We ran r²SCAN+rVV10 on Nb/Mo(110) (single adatom) and found that its adatom–Mo bond length (shortest) at the most stable site is 2.48 Å, its height above the topmost atom of the clean surface at the most stable adsorption site is 1.90 Å, its Bader charge q in the most favorable site is 0.33 e and its adatom local spin magnetic moment, magnitude, by Hirshfeld analysis at the energetically most favourable site is 0.00 Bohr magnetons.